{"compound": "antiferrodistortive strontium titanate", "system": "V_Ti, charge -1, spin 1/2, about C1 symmetry, nucleus: Sr with 12 O at 2.49 to 2.90 Å, 2.49 Å from the atom with the most spin", "method": "r²SCAN on HSE06 geometries", "remark": "this charge is never the stable one; the state is in doubt; some of the distortion may be the host's own", "⁸⁷Sr quadrupolar coupling constant CQ [MHz]": 24.6, "integrated spin magnetization in the atom's Voronoi volume [electrons]": -0.001}